DFT results

r2SCAN+rVV10 run on Ru3S5F2 [Cmcm] finished: magnetization M = 0.00 Bohr magnetons per atom
r2SCAN+rVV10 run on LaTiAs₂ [Pnma] finished: magnetization M = 0.00 Bohr magnetons per atom
r2SCAN+U+rVV10 run on CrVF₇ [Imma] finished: magnetization M = 0.22 Bohr magnetons per atom
r2SCAN+rVV10 run on LaBi₃O₆ [P2₁] finished: magnetization M = 0.00 Bohr magnetons per atom
r2SCAN meta-GGA run on La₃RhSe₂ [P3̄m1] finished: magnetization M = 0.00 Bohr magnetons per atom
r2SCAN+rVV10 run on PtC [P312] (remark: the magnetic order is undecided) finished: magnetization M = 0.17 Bohr magnetons per atom
PBE0 run on Be₁₅Al₄O₂₁ [Cm] finished: magnetization M = 0.00 Bohr magnetons per atom
r2SCAN+rVV10 run on Rh₅As₂ [Cmcm] finished: magnetization M = 0.00 Bohr magnetons per atom
r2SCAN meta-GGA run on Ba2SrFeN3 [P21/m] finished: magnetization M = 0.00 Bohr magnetons per atom
r2SCAN+D4 run on WO2I2 [C2/c] finished: magnetization M = 0.00 Bohr magnetons per atom
r2SCAN meta-GGA run on NbPt₃Si [Cmcm] finished: magnetization M = 0.00 Bohr magnetons per atom
GGA-PBEsol run on V₂Pd₇Te₂ [Amm2] finished: magnetization M = 0.00 Bohr magnetons per atom
r2SCAN meta-GGA run on MnTaN [P4/nmm] finished: magnetization M = 0.00 Bohr magnetons per atom
r2SCAN meta-GGA run on VWB₂ [I4₁md] finished: magnetization M = 0.00 Bohr magnetons per atom
HSE06 hybrid DFT run on Sc₅AsP₃ [Cm] finished: magnetization M = 0.00 Bohr magnetons per atom
r2SCAN+U run on Cu₃CdO₄ [Pm3̄n] finished: magnetization M = 0.00 Bohr magnetons per atom
r2SCAN meta-GGA run on CrMoN₂ [P1̄] finished: magnetization M = 0.00 Bohr magnetons per atom
HSE06+D3 run on KMg₂SbTe [Pnma] finished: magnetization M = 0.00 Bohr magnetons per atom
rev-vdW-DF2 run on BiCd₂Cl₇ [P2₁] finished: magnetization M = 0.00 Bohr magnetons per atom
r2SCAN+rVV10 run on WTe₂ [P31m] finished: magnetization M = 0.00 Bohr magnetons per atom
r2SCAN+U run on Na2FeAlMo2O10 [P-1] finished: magnetization M = 0.00 Bohr magnetons per atom
r2SCAN meta-GGA run on Gd₂UHfO₈ [Pmm2] finished: magnetization M = 0.00 Bohr magnetons per atom
GGA-PBEsol run on Pa2AlC2 [I4/mmm] finished: magnetization M = 0.00 Bohr magnetons per atom
r2SCAN meta-GGA run on NaCdP [P6₃/mmc] finished: magnetization M = 0.00 Bohr magnetons per atom